PbZrSi2O7 in C2, on the lattice of CaZrSi2O7 by PBEsol → computed band gap 3.8 eV
orthorhombic Tl4F3Br in Pmmm, #47 by HSE06 → computed band gap 2.6 eV